Calculations on GaSbSeTe2 [R3m] with DFT (PBE) yield an average DOS within approximately ±0.2 eV of the Fermi level of 0.181 states/eV per atom. Calculations on NiAg [P-6m2] with DFT-LDA (remark: doubtful) yield an average DOS within approximately ±0.2 eV of the Fermi level of 0.987 states/eV per atom and a spin polarisation of the electronic states near the Fermi level of -34.37 %.